Relaxed structures from a DFT study of Ga on Hf's site next to N on O's site in HfZrO4 (Pc); polar orthorhombic phase, Hf and Zr in alternate (001) planes, at a 3-fold site of O

They can include metastable forms, forms that only their symmetry keeps from distorting, and reference structures, such as a clean host or a free molecule. Many lattices were held, and may come from another functional. Learned potentials proposed many of the starting structures, and made any amorphous part.

A supercell with the defect (1 Ga, 15 Hf, 1 N, 63 O and 16 Zr atoms, charge +3, net moment 1 μB), relaxed in r2SCAN:
96
Lattice="10.5309 0 -0.0159 -0.0154 5.0511 10.1562 5.2654 -10.1022 -0.008" pbc="T T T"
Hf 5.432 -8.953 0.018
Hf 10.704 -8.887 0.033
Hf 8.064 -6.25 0.026
Hf 13.343 -6.222 -0.011
Hf 2.774 -1.169 0.012
O 11.951 -5.221 1.22
O 9.312 -4.826 1.228
O 6.687 -5.23 1.265
O 4.05 -4.865 1.265
O 1.396 -0.196 1.271
O 6.674 -0.193 1.25
O 4.036 0.196 1.252
O 9.286 0.182 1.252
O 5.957 -7.942 1.826
O 11.239 -7.931 1.821
O 8.622 -7.208 1.848
O 13.83 -7.219 1.823
O 5.979 -2.876 1.761
O 11.229 -2.873 1.778
O 3.326 -2.163 1.807
O 8.575 -2.185 1.759
Zr 10.428 -6.153 2.406
Zr 5.102 -6.236 2.531
Zr 7.749 -3.879 2.547
Zr 13.013 -3.86 2.51
Zr 5.097 -1.2 2.479
Zr 10.359 -1.188 2.522
Zr 7.749 1.134 2.482
Zr 2.473 1.179 2.545
O 6.482 -5.251 3.826
O 11.79 -5.215 3.774
O 9.134 -4.962 3.805
O 3.9 -4.793 3.818
O 6.547 -0.264 3.79
O 1.203 -0.189 3.828
O 3.826 0.141 3.817
O 9.105 0.212 3.823
O 14.991 -7.251 4.34
O 9.787 -2.223 4.326
O 7.232 -7.9 4.373
O 12.248 -7.756 4.367
O 10.083 -7.151 4.355
O 7.2 -2.894 4.389
O 12.433 -2.887 4.358
O 4.583 -2.128 4.409
N 5.751 2.245 4.948
Hf 10.691 -3.905 5.045
Hf 8.007 -6.187 5.121
Hf 13.401 -6.094 5.081
Hf 5.448 -3.852 5.064
Hf 2.745 -1.218 5.099
Hf 8.112 -1.189 5.079
Ga 5.314 0.365 5.073
Hf 10.715 1.184 5.058
O 11.868 -5.328 6.345
O 6.666 -5.246 6.346
O 14.56 -4.862 6.334
O 9.252 -4.811 6.339
O 11.964 -0.177 6.334
O 9.382 0.161 6.333
O 6.687 -0.105 6.369
O 4.052 0.096 6.394
O 3.499 2.826 6.828
O 8.495 2.835 6.825
O 5.935 -2.883 6.892
O 11.195 -2.92 6.854
O 3.287 -2.198 6.929
O 8.565 -2.123 6.923
O 0.72 2.204 6.868
Zr 15.606 -6.246 7.615
Zr 12.97 -3.872 7.632
Zr 7.69 -3.818 7.612
Zr 10.414 -1.217 7.622
Zr 2.485 1.185 7.609
Zr 10.267 -6.077 7.7
Zr 5.086 -1.236 7.705
Zr 7.877 1.09 7.659
O 6.451 -5.244 8.891
O 11.711 -5.191 8.916
O 14.348 -4.888 8.891
O 9.095 -4.848 8.879
O 6.509 -0.191 8.91
O 11.766 -0.173 8.875
O 3.857 0.198 8.912
O 9.143 0.158 8.9
O 7.033 2.267 9.198
O 12.416 -2.84 9.426
O 1.877 2.22 9.405
O 9.717 2.807 9.37
O 4.49 2.866 9.417
O 7.15 -2.872 9.456
O 4.523 -2.199 9.482
O 9.797 -2.177 9.463
Hf 5.416 1.166 10.145
Hf 10.712 1.195 10.122
Hf 8.018 3.854 10.121

A supercell with the defect (1 Ga, 15 Hf, 1 N, 63 O and 16 Zr atoms, charge +3, net moment 1 μB), relaxed in HSE06:
96
Lattice="10.5309 0 -0.0159 -0.0154 5.0511 10.1562 5.2654 -10.1022 -0.008" pbc="T T T"
Hf 5.432 -8.947 0.032
Hf 10.703 -8.878 0.049
Hf 8.063 -6.257 0.037
Hf 13.342 -6.226 -0.001
Hf 5.431 -3.88 -0.006
Hf 2.772 -1.177 0.025
O 11.96 -5.212 1.23
O 9.325 -4.835 1.234
O 6.698 -5.22 1.272
O 4.06 -4.876 1.271
O 1.409 -0.182 1.279
O 6.688 -0.181 1.257
O 4.049 0.184 1.26
O 9.298 0.17 1.262
O 5.993 -2.86 1.744
O 8.589 -2.199 1.749
O 5.974 -7.924 1.815
O 11.258 -7.914 1.81
O 8.641 -7.225 1.835
O 13.847 -7.239 1.809
O 11.244 -2.855 1.763
O 3.342 -2.179 1.793
Zr 10.432 -6.148 2.412
Zr 5.1 -6.238 2.54
Zr 13.011 -3.855 2.521
Zr 5.097 -1.205 2.487
Zr 10.36 -1.19 2.532
Zr 7.756 1.128 2.487
Zr 7.748 -3.878 2.554
Zr 2.473 1.18 2.557
O 6.47 -5.24 3.828
O 11.78 -5.194 3.775
O 9.121 -4.972 3.806
O 3.888 -4.804 3.822
O 6.538 -0.266 3.793
O 1.191 -0.174 3.831
O 3.818 0.128 3.822
O 9.094 0.199 3.826
O 12.24 -7.743 4.347
O 14.986 -7.258 4.328
O 10.097 -7.148 4.347
O 12.423 -2.871 4.341
O 9.779 -2.232 4.312
O 7.23 -7.887 4.36
O 7.192 -2.888 4.374
O 4.573 -2.144 4.388
N 5.752 2.224 4.891
Hf 8 -6.184 5.133
Hf 13.403 -6.098 5.096
Hf 10.69 -3.898 5.053
Hf 5.445 -3.848 5.069
Hf 2.748 -1.223 5.111
Hf 8.112 -1.196 5.086
Ga 5.319 0.361 5.082
Hf 10.716 1.19 5.07
O 14.567 -4.878 6.341
O 9.253 -4.812 6.345
O 11.98 -0.163 6.341
O 9.395 0.151 6.342
O 11.871 -5.324 6.355
O 6.672 -5.233 6.353
O 6.705 -0.09 6.373
O 4.069 0.078 6.4
O 11.209 -2.904 6.841
O 3.508 2.82 6.82
O 8.503 2.817 6.814
O 5.948 -2.865 6.877
O 3.3 -2.219 6.916
O 8.578 -2.138 6.911
O 0.732 2.221 6.858
Zr 15.605 -6.247 7.626
Zr 12.963 -3.87 7.645
Zr 7.683 -3.812 7.619
Zr 10.413 -1.219 7.631
Zr 2.486 1.191 7.619
Zr 10.25 -6.065 7.712
Zr 5.086 -1.243 7.719
Zr 7.883 1.088 7.671
O 6.431 -5.231 8.896
O 11.689 -5.177 8.921
O 9.07 -4.861 8.882
O 14.328 -4.905 8.893
O 6.497 -0.181 8.913
O 11.755 -0.16 8.878
O 9.133 0.144 8.905
O 3.845 0.185 8.914
O 7.029 2.272 9.188
O 7.136 -2.857 9.44
O 12.405 -2.826 9.41
O 9.786 -2.191 9.446
O 1.868 2.231 9.39
O 9.708 2.792 9.354
O 4.481 2.857 9.402
O 4.51 -2.213 9.468
Hf 10.712 1.2 10.129
Hf 8.014 3.844 10.13

A supercell with the defect (1 Ga, 15 Hf, 1 N, 63 O and 16 Zr atoms, charge +3, net moment 1 μB), relaxed in PBEsol:
96
Lattice="10.5309 0 -0.0159 -0.0154 5.0511 10.1562 5.2654 -10.1022 -0.008" pbc="T T T"
Hf 5.433 -8.954 0.016
Hf 10.705 -8.886 0.034
Hf 8.064 -6.251 0.026
Hf 13.345 -6.223 -0.013
Hf 2.776 -1.17 0.012
O 11.951 -5.22 1.226
O 9.309 -4.823 1.233
O 6.686 -5.23 1.274
O 4.05 -4.867 1.271
O 1.396 -0.196 1.278
O 6.673 -0.192 1.257
O 4.036 0.195 1.259
O 9.286 0.181 1.259
O 5.962 -7.938 1.822
O 11.246 -7.926 1.818
O 8.627 -7.213 1.844
O 13.837 -7.224 1.818
O 5.982 -2.873 1.761
O 11.233 -2.87 1.776
O 3.331 -2.168 1.803
O 8.579 -2.186 1.76
Zr 10.424 -6.15 2.402
Zr 5.1 -6.235 2.529
Zr 7.746 -3.88 2.545
Zr 13.01 -3.863 2.508
Zr 5.094 -1.199 2.481
Zr 10.355 -1.187 2.521
Zr 7.749 1.131 2.479
Zr 2.469 1.177 2.543
O 6.48 -5.253 3.828
O 11.788 -5.216 3.775
O 9.132 -4.963 3.807
O 3.899 -4.792 3.819
O 6.547 -0.265 3.793
O 1.2 -0.19 3.831
O 3.817 0.137 3.817
O 9.103 0.213 3.826
O 14.988 -7.249 4.335
O 10.081 -7.149 4.343
O 9.788 -2.22 4.321
O 7.231 -7.901 4.368
O 12.246 -7.756 4.358
O 7.201 -2.897 4.383
O 12.433 -2.892 4.352
O 4.582 -2.127 4.403
N 5.751 2.245 4.934
Hf 10.691 -3.904 5.042
Hf 8.004 -6.186 5.122
Hf 13.401 -6.092 5.081
Hf 5.448 -3.852 5.061
Hf 2.745 -1.22 5.099
Hf 8.112 -1.189 5.078
Ga 5.313 0.37 5.078
Hf 10.716 1.185 5.057
O 14.557 -4.862 6.341
O 9.246 -4.805 6.344
O 11.963 -0.175 6.341
O 9.383 0.161 6.339
O 11.864 -5.325 6.352
O 6.662 -5.244 6.352
O 6.688 -0.108 6.381
O 4.048 0.095 6.4
O 11.198 -2.915 6.85
O 3.501 2.827 6.827
O 8.499 2.831 6.825
O 5.938 -2.88 6.888
O 3.291 -2.202 6.928
O 8.57 -2.125 6.922
O 0.725 2.208 6.867
Zr 15.6 -6.245 7.613
Zr 12.964 -3.875 7.63
Zr 7.684 -3.817 7.609
Zr 10.412 -1.214 7.619
Zr 2.482 1.185 7.609
Zr 10.257 -6.066 7.698
Zr 5.084 -1.236 7.704
Zr 7.876 1.086 7.663
O 6.449 -5.246 8.893
O 11.71 -5.195 8.92
O 14.346 -4.887 8.893
O 9.091 -4.843 8.883
O 6.507 -0.191 8.916
O 11.764 -0.173 8.877
O 3.854 0.198 8.914
O 9.143 0.157 8.904
O 7.041 2.26 9.204
O 12.417 -2.844 9.419
O 1.88 2.217 9.401
O 9.72 2.81 9.366
O 4.492 2.869 9.41
O 7.15 -2.875 9.45
O 4.524 -2.197 9.478
O 9.799 -2.173 9.458
Hf 5.417 1.168 10.145
Hf 10.715 1.196 10.121
Hf 8.019 3.854 10.122

A supercell with the defect (1 Ga, 15 Hf, 1 N, 63 O and 16 Zr atoms, charge +3, net moment 1 μB), relaxed in RPBE:
96
Lattice="10.5309 0 -0.0159 -0.0154 5.0511 10.1562 5.2654 -10.1022 -0.008" pbc="T T T"
Hf 5.432 -8.956 0.005
Hf 10.704 -8.891 0.019
Hf 8.063 -6.249 0.015
Hf 2.777 -1.167 0
O 11.94 -5.231 1.215
O 9.298 -4.816 1.226
O 6.658 -0.206 1.247
O 4.022 0.207 1.247
O 9.27 0.193 1.247
O 6.675 -5.24 1.264
O 4.036 -4.854 1.262
O 1.381 -0.21 1.266
O 5.943 -7.953 1.842
O 11.227 -7.943 1.835
O 13.816 -7.207 1.844
O 5.968 -2.887 1.783
O 11.217 -2.884 1.797
O 3.316 -2.153 1.823
O 8.563 -2.179 1.772
O 8.609 -7.199 1.866
Zr 10.423 -6.16 2.398
Zr 5.098 -6.233 2.519
Zr 7.747 -3.887 2.54
Zr 13.008 -3.864 2.496
Zr 5.093 -1.195 2.472
Zr 10.351 -1.185 2.51
Zr 7.741 1.133 2.473
Zr 2.466 1.175 2.53
O 6.489 -5.268 3.818
O 11.796 -5.235 3.765
O 9.144 -4.956 3.799
O 3.91 -4.776 3.806
O 6.556 -0.269 3.781
O 1.208 -0.207 3.817
O 3.823 0.153 3.8
O 9.108 0.229 3.815
O 15.005 -7.234 4.349
O 9.805 -2.203 4.336
O 12.26 -7.78 4.397
O 10.081 -7.16 4.361
O 7.22 -2.913 4.401
O 12.455 -2.914 4.374
O 4.603 -2.103 4.428
O 1.981 2.179 4.391
Hf 10.691 -3.906 5.036
Hf 10.716 1.183 5.045
N 5.759 2.269 5.004
Hf 8.007 -6.194 5.111
Hf 13.401 -6.088 5.068
Hf 5.451 -3.851 5.056
Hf 2.743 -1.217 5.089
Hf 8.111 -1.186 5.074
Ga 5.308 0.372 5.065
O 6.655 -5.26 6.344
O 11.86 -5.335 6.342
O 9.244 -4.806 6.335
O 14.55 -4.845 6.332
O 11.948 -0.188 6.331
O 9.369 0.173 6.328
O 6.673 -0.117 6.376
O 4.036 0.117 6.393
O 3.501 2.824 6.839
O 8.489 2.848 6.841
O 5.925 -2.895 6.911
O 11.183 -2.928 6.871
O 8.555 -2.113 6.941
O 0.714 2.196 6.881
O 3.277 -2.181 6.951
Zr 15.601 -6.244 7.602
Zr 12.969 -3.875 7.621
Zr 7.69 -3.825 7.602
Zr 10.41 -1.212 7.61
Zr 7.867 1.092 7.644
Zr 2.48 1.181 7.599
Zr 10.274 -6.082 7.682
Zr 5.085 -1.23 7.692
O 6.464 -5.261 8.879
O 11.725 -5.207 8.904
O 14.361 -4.87 8.881
O 9.112 -4.833 8.867
O 6.516 -0.202 8.904
O 11.773 -0.188 8.866
O 3.865 0.214 8.902
O 9.147 0.179 8.89
O 7.038 2.259 9.195
O 12.438 -2.864 9.441
O 1.896 2.199 9.417
O 9.736 2.831 9.384
O 4.507 2.882 9.423
O 7.174 -2.898 9.472
O 4.548 -2.174 9.497
O 9.818 -2.151 9.476
Hf 13.328 -1.171 10.134
Hf 5.416 1.167 10.139
Hf 10.712 1.194 10.115
Hf 8.019 3.857 10.112
